[HSE] cubic In2O3, Se_O, charge +1, spin 1/2, about C1 symmetry, nucleus: In with 6 O at 2.12 to 2.25 Å, 3.51 Å from the atom with the most spin (remark: this charge is never the stable one): indium-115 quadrupole coupling constant eQV_zz/h = 114 MHz, asymmetry parameter η = 0.86, ∫(ρ↑ − ρ↓) dV over the atom's Voronoi cell = -0.004 electrons, s-orbital spin population in the atom's PAW sphere = -0.002 electrons, l = 1 component of the spin population in the atom's PAW sphere = -0.002 electrons